Simulation summary

Compound  Case  Method  Remark  Hill bulk modulus [GPa]  Hill shear modulus [GPa]
magnesium-doped Hf₀.₇₅Zr₀.₂₅O₂ in the polar Pca2_1 phase, Mg on 3.12% of cation sites with compensating V_O on 1.56% of O sites  σ = 0, single SQS configuration, Hf₂₃Zr₈MgO₆₃  GGA-PBEsol  not checked against measurements  211  104
Hf₀.₅Zr₀.₅O₂:Se in the polar Pca21 orthorhombic phase, 1.56% anion-site substitution  σ = 0, single SQS configuration, Hf₁₆Zr₁₆O₆₃Se  r2SCAN meta-GGA  not checked against measurements  208  106
gallium-doped Hf₀.₂₅Zr₀.₇₅O₂ in the polar Pca2_1 phase, Ga on 12.5% of cation sites with compensating V_O on 3.12% of O sites  σ = 0, single SQS configuration, Zr₂₁Hf₇Ga₄O₆₂  r2SCAN meta-GGA  not checked against measurements; the polar phase is strongly distorted; uncertain, as one strain is very soft  180  78
m-phase Hf₀.₅Zr₀.₅O₂ (P21/c) containing yttrium at 3.12% and phosphorus at 3.12% of all cations  σ = 0, single SQS configuration, Hf₁₅Zr₁₅YPO₆₄  r²SCAN+rVV10  not checked against measurements  180  89
polar orthorhombic Hf₀.₅Zr₀.₅O₂ whose cation sites are 6.25% Gd and 3.12% Si, with 1.56% of the O sites vacant to compensate  σ = 0, single SQS configuration, Zr₁₅Hf₁₄Gd₂SiO₆₃  r2SCAN meta-GGA  not checked against measurements  195  91
m-phase HfO₂ (P21/c) containing scandium at 12.5% and tungsten at 6.25% of all cations  σ = 0, single SQS configuration, Hf₂₆Sc₄W₂O₆₄  r²SCAN+rVV10  not checked against measurements  180  99
Tm-doped m-Hf₀.₅Zr₀.₅O₂ (P21/c), 12.5 cat% Tm, with 3.12% compensating O vacancies  σ = 0, single SQS configuration, Hf₁₄Zr₁₄Tm₄O₆₂  r²SCAN+rVV10  not checked against measurements  185  90